We ran r²SCAN+rVV10 on anatase-phase TiO₂ with 1 Ti replaced by Y and 1 O replaced by F in a cell of 8 formula units (most stable of the configurations tested, unstressed, monoclinic Cm) (remark: not checked against measurements; functionals give different space groups) and found that its mean bond length of Ti is 1.937 Å, its shortest bond of Ti is 1.857 Å, its effective coordination number of Ti is 5.8, its largest displacement of Ti from its ideal site is 0.28 Å, its mean bond length of Y is 2.220 Å and its shortest bond of Y is 2.127 Å. When a periodic (001) heterostructure of rutile-structured TiO₂ and GeO₂ (5/1 cation-plane stacking, zero stress, C2/m symmetry) is calculated with r²SCAN+rVV10 (remark: not checked against measurements), the mean bond length of Ti is 1.950 Å, the shortest bond of Ti is 1.896 Å, the effective coordination number of Ti is 5.9, the largest displacement of Ti from its ideal site is 0.09 Å, the mean bond length of Ge is 1.901 Å and the shortest bond of Ge is 1.886 Å. We ran r²SCAN+rVV10 on anatase TiO₂:In,W (2 In and 1 W at Ti sites, 8-formula-unit cell) (relaxed to zero stress, lowest-energy configuration sampled, SG P1) (remark: not checked against measurements) and found that its mean bond length of Ti is 1.950 Å, its shortest bond of Ti is 1.845 Å, its effective coordination number of Ti is 5.7, its largest displacement of Ti from its ideal site is 0.16 Å, its mean bond length of In is 2.118 Å and its shortest bond of In is 2.077 Å. When rutile-structured TiO₂ ((100) epitaxial film at a biaxial misfit strain of +1%, C2/m phase) is calculated with r²SCAN+rVV10 (remark: not checked against measurements; its symmetry isn't settled), the mean bond length of Ti is 1.960 Å, the shortest bond of Ti is 1.940 Å, the effective coordination number of Ti is 6, the largest displacement of Ti from its ideal site is 0.03 Å and the largest displacement of O from its ideal site is 0.03 Å.